crystal  space group  system  theory  remark  result  observed
Cu2GaBSe4  I-4  -  GGA-PBEsol  -  elastic constant C13 68.19 GPa; elastic constant C33 117.0 GPa; elastic constant C44 49.50 GPa; Poisson's ratio (Hill average) 0.304; longitudinal speed of sound in a polycrystal 4.864 km/s; transverse speed of sound in a polycrystal 2.580 km/s  -
BiSbTe3  R3m  Ti_Bi center, 1/7 substitution  PBE+D3(BJ)  -  net spin moment of the cell 0.944 μB; largest spin moment on one atom 0.730 μB  -
Ga4AlAs5  Cm  -  HSE06@PBE  -  computed band gap 1.66 eV  Al0.2Ga0.8As (alloy, F-43m): band gap 1.76 eV (film, low temperature, -400 mV bias, photocurrent onset)
α-quartz silica(0001)  P3121  12.7 Å slab  GGA-PBE  doubtful: it includes the strain energy of another functional's geometry  surface energy 2.29 J/m²  SiO2 (quartz, P3121): mean surface energy 0.78 J/m² (powder)